Simulation summary

| Compound | Symmetry | Theory | Formation enthalpy [eV per atom] |
|---|---|---|---|
| YbBPO5 | P3_221, No. 154 | r²SCAN | -2.81 |
| Sr2GaTiS5 | Cmc2_1, No. 36 | r²SCAN | -1.77 |
| RbSn4S8 | C2/m, No. 12 | r²SCAN+rVV10 | -0.64 |
| CaMgPt2 | Pmmm, No. 47 | r²SCAN | -0.86 |